DFT results

SiH2(NEt2)2 adsorbed on fluorinated rutile TiO2(110), with 5.2 terminal F and 5.2 bridging F per nm² (coverage 0.65 per nm², reacted: SiC8H22N2F (with F from the surface, unbound), 1 Si-H bond opened and 1 N-H bond formed) was studied in r²SCAN+rVV10 (remark: not checked against measurements; electrons probably enter the slab's conduction band, so it's sensitive to the cell and method; depends on the slab's thickness; the surface is metastable, as it has a lower form; other products may be lower), where its reactive chemisorption energy, gas-phase reference (negative = exothermic) equals -3.65 eV. SiH2I2 adsorbed on the clean β-Si3N4(0001) surface (coverage 0.67 per nm², reacted: split into SiH2I (on N and Si) and I (on Si), 1 I-Si bond opened) was studied in RPBE-D3//r²SCAN+rVV10 (remark: not checked against measurements; the surface is metastable, as it has a lower form; other products may be lower), where its reactive chemisorption energy, gas-phase reference (negative = exothermic) equals -3.44 eV. Within vdW-DF2, W(CO)6 on a (2×1)-O overlayer at threefold hollows on W(110), θ_O = 1/2 ML (coverage 0.88 per nm², reacted: split into WC5O5 (on W) and CO (on W), 1 W-C bond opened) (remark: not checked against measurements; other products may be lower) is found to have a reactive chemisorption energy, gas-phase reference (negative = exothermic) of -0.15 eV. Within rev-vdW-DF2//r²SCAN+rVV10, trifluoroacetylacetone (enol) adsorbed on bare monoclinic ZrO2(-111) (coverage 0.75 per nm², reacted: split into C5H4O2F3 (on Zr) and H (on O), 1 O-H bond opened) (remark: not checked against measurements; other products may be lower) is found to have a reactive chemisorption energy, gas-phase reference (negative = exothermic) of -2.41 eV. Within rev-vdW-DF2//r²SCAN+rVV10, SiH2I2 adsorbed on Si(100)-(2×1), with one NH2 and one H on each dimer, and every NH2 on the same side of the row (coverage 0.85 per nm², reacted: split into SiH2I (on N) and I (unbound), 1 I-Si bond opened) (remark: not checked against measurements; other products may be lower) is found to have a reactive chemisorption energy, gas-phase reference (negative = exothermic) of -0.68 eV. Within RPBE-D3//r²SCAN+rVV10, Zr(NEtMe)4 adsorbed on GaN(0001), with OH on three in four of the top Ga atoms and H2O on the rest (coverage 0.95 per nm², reacted: ZrC12H34N4 (with H2 from the surface, on O)) (remark: not checked against measurements; the slab has an unscreened polarization field; the surface is metastable, as it has a lower form; other products may be lower) is found to have a reactive chemisorption energy, gas-phase reference (negative = exothermic) of -1.91 eV. Within ωB97M-V//r²SCAN+rVV10, Hf(NMe2)4 adsorbed on AlN(0001), with OH on three in four of the top Al atoms and H2O on the rest (coverage 1.00 per nm², reacted: HfC8H26N4 (with H2 from the surface, on O), 1 C-H bond opened and 1 N-H bond formed) (remark: not checked against measurements; the slab has an unscreened polarization field; the surface is metastable, as it has a lower form; other products may be lower) is found to have a reactive chemisorption energy, gas-phase reference (negative = exothermic) of -2.23 eV. Within HSE06-D3//r²SCAN+rVV10, BCl3 adsorbed on GaAs(110) with one OH on each top Ga and one H on each top As (coverage 0.74 per nm², reacted: split into BOHCl2 (with OH from the surface, unbound) and Cl (on Ga), 1 B-Cl bond opened) (remark: not checked against measurements; the surface is metastable, as it has a lower form; other products may be lower) is found to have a reactive chemisorption energy, gas-phase reference (negative = exothermic) of -2.41 eV.